First-principles data

formula	space group	case	lab value	method	calculated bandgap [eV]
Ag4Zn2Si2Se3S5	P1	+4.5% uniaxial strain along [100]	-	DFT (LDA)	1.00
La4Au3Ge	Pmm2	-	-	HISS	0.00
Hf3Ge3N8	R-3m	-1.5% biaxial strain in the (11-20) plane	-	PBE0	3.17
HfZrCu	P4/nmm	-	-	DFT-PBEsol	0.00
Cd2OS	P3m1	at 1.5 GPa	-	DFT-HSE06	0.57
VCr3B2	Fmm2	+1.6% uniaxial strain along [001], other dimensions held	-	WC	0.00
TaAl2Cu	P4/mmm	-	-	DFT-HSE06	0.00
CaZn2P2	P-3m1	+1.5% uniaxial strain along [11-20]	-	WC	0.58
alpha-AuO2F6	-	at 2 GPa	-	SCAN+rVV10	0.74
Ba3Cu2Cd2As4	P-3m1	-	-	WC	0.22
barium zirconium selenide	Cmmm	-	-	DSH	1.00
Ru	Fm-3m	-	Ru (hexagonal, P63/mmc): band gap 0 eV (a metal, no gap)	DFT-HSE06	0.00
Rb2TiCl4Br2	I4/mmm	-	-	r2SCAN+rVV10	1.98
SrHgIn2Ge	I4mm	-2.4% biaxial strain in the (110) plane	-	DFT-HSE06	0.00
zinc-blende GaN	F-43m	+2.25% uniaxial strain along [111]	unstrained GaN (zincblende, F-43m): band gap 3.23 eV (direct, modulated photoreflectance)	DFT-r2SCAN	1.95
Pt4AgTiCu4	Pmmm	-1.5% biaxial strain in the (100) plane	-	DFT-HSE06	0.00
Ca2PtSe	P4/mmm	-	-	GLLB-SC	2.68
CsCaSb	P4/nmm	on the lattice of CsSrSb	-	SCAN	1.58
MoPt	Pmma	+1% uniaxial strain along [001], other dimensions held	-	DFT-HSE06	0.00
MgPd4Zn2Ga	P4/mmm	-	-	DFT-HSE06	0.00
α-calcium fluoride	-	+3.38% shear strain between [110] and [001]	unstrained CaF2 (Fm-3m): band gap 12.0 eV (298 K)	DFT-PBEsol	7.25
ordered Ga0.5Al0.5Se	P-6m2	-	-	DD-RSH-CAM	2.27
Cd6SeTe5	P3m1	-	-	DFT-PBEsol	0.40
Ga3AlPAs3	R3m	+1.2% biaxial strain in the (11-20) plane	-	r2SCAN+rVV10	1.30